Calculated properties

K3LiNb4O12 (P4mm, #99) / HSE / calculated band gap with spin-orbit coupling: 3.10 eV